[r2SCAN meta-GGA] amorphous indium-gallium oxide (1:5 In:Ga), Ga atom (bonded to 4 O; 3.40 Å from the defect) at an O vacancy (charge 0; the missing O was bonded to 1 In and 2 Ga; nearest metals In at 1.5 Å, Ga at 1.8 Å, Ga at 2.5 Å, Ga at 3.4 Å and Ga at 3.7 Å) (remark: such values missed their lab check; a learned potential made the glass): ⁷¹Ga NMR quadrupolar coupling parameter C_Q = 16.8 MHz, EFG asymmetry parameter η = 0.19